DFT results

Crystal; Symmetry; Case; Method; Remark; Result
InGaZnO4 (amorphous); -; reaction In-O + H2O → In-OH + H-O of one molecule with one In-O bond, 3-bond average, typical sites; PBE0-D3(BJ) on r2SCAN+rVV10 geometries; "the same calculation in r2SCAN+rVV10 missed its lab check on reaction energies; a learned potential made the glass; the search is unsure in glasses with a metal; at some sites the attacked bond doesn't fully break; at some sites the search may have missed a lower form"; product-state energy with the free molecule plus empty glass as the zero of energy (negative = more stable) 0.88 eV
α-quartz SiO2; P3221; Al on Si's site next to interstitial Cu, charge 0, C1 symmetry; r2SCAN; -; "mean separation of the defect's aluminum atom from 2 neighbouring oxygen atoms 1.704 Å; net spin magnetic moment 0 Bohr magnetons"